DFT results

The point defect V_{Te} in monoclinic ordered SnTe0.5S1.5 (space group C2/m, no. 12) (growth conditions giving the lowest defect formation energy) was studied in r2SCAN+rVV10 with HSE06 band edges (remark: further charges may be stable), where its formation energy at the VBM for charge state +2 equals -0.34 eV. Within r2SCAN with HSE06 band edges, the point defect V_{Na} in triclinic Mo4Na3K5O16 (space group P1, no. 1) (Wyckoff site 1a, x = 0.34, y = 0.67, z = 0.68) is found to have a number of unpaired electrons in the +1 charge state of 0.00, a number of unpaired electrons in the 0 charge state of 1 and a number of unpaired electrons in the -1 charge state of 0.00. Within r2SCAN+rVV10 with HSE06 band edges, interstitial H in alpha-BeCl2 (space group Ibam) (remark: further charges may be stable) is found to have a zero-phonon transition energy for electron capture by the q = +1 defect of 4.11 eV and a structural relaxation energy after a defect of charge +1 captures an electron of 3.03 eV. The (101) face of ramsdellite-type titanium dioxide (O termination above TiO) was studied in r²SCAN, where its vertical relaxation of surface oxygen (negative towards the centre of the slab) equals 0.05 Å. The point defect Pr_{Ba} in orthorhombic GaBaF5 (space group P212121, no. 19) was studied in HSE06 (remark: 4f levels left out), where its (+/-) CTL above the VBM equals 7.20 eV and its (+/-) CTL below the CBM equals 1.34 eV. A neutral F vacancy in BaIrF6 (space group R-3) (F-rich) was studied in r²SCAN, where its formation energy E_f equals 4.1 eV. Within r²SCAN, the (11-21) face of hexagonal Al3Cu2IrHf3 (space group P-62m, no. 189) (2 Cu termination above 2 Hf) is found to have an E_vac − E_F of 4.1 eV. Within HSE06, Al on Hf's site next to Si on Hf's site in monoclinic HfO2 (space group P21/c) (remark: the host may rearrange around Al_Hf–Si_Hf(+2); the host may rearrange around Al_Hf(+1)) is found to have a binding energy of the complex (Fermi level at the host's own trapped hole's level, > 0 is attractive) of 0.71 eV. The (0001) surface of Nb2CS2 (space group R-3m) (ending in S over Nb) was studied in r2SCAN+rVV10, where its vertical relaxation of surface sulfur (negative towards the centre of the slab) equals 0.03 Å. Within HSE06, the (110) surface of Sc2Ti2O7 (space group C2/m) (ending in O over O and Sc, from the bulk band edges) is found to have an E_vac − E_CBM of 3.3 eV. Within r²SCAN, the (10-10) face of hexagonal Ni16Zr3Y5As12 (space group P-62m, no. 189) (Ni termination above As) is found to have a tensile surface stress τ averaged over in-plane directions of 0.7 N/m. Within HSE06, the (10-1) face of monoclinic MoLa2CaO6 (space group P21/c, no. 14) (O termination above O and O, from the bulk band edges) is found to have an E_vac − E_VBM of 3.8 eV. Within r²SCAN, the (112) surface of UNi2B2C (space group I4/mmm) (ending in B over UNi2C) is found to have a vertical relaxation of surface boron (negative towards the centre of the slab) of -0.20 Å. Within r²SCAN, the (001) face of orthorhombic ZrCu2F8 (space group I222, no. 23) (Cu termination above 2 F) is found to have a γ_surf of 0.6 J m⁻². N on S's site in SrY2S4 (space group Cmcm) (site 8f at 0 0.27 0.61, in the growth that favours it most) was studied in r2SCAN+rVV10 with HSE06 band edges (remark: further charges may be stable), where its formation energy at the VBM for charge state +3 equals 1.57 eV, its formation energy at the VBM for charge state +2 equals 1.93 eV, its formation energy at the VBM for charge state +1 equals 2.70 eV, its formation energy at the VBM for charge state 0 equals 2.52 eV and its formation energy at the VBM for charge state -1 equals 3.11 eV. The (001) surface of BaMgSi (space group Pnma) (ending in Ba over Si, from the bulk band edges) was studied in HSE06 (remark: The ionisation energy lies outside the usual range, so it may be wrong), where its E_vac − E_VBM equals 1.3 eV.